Within DFT (r2SCAN), ZrGeSi2O8 [Imm2] is found to have an electron effective mass of 0.48 m_e.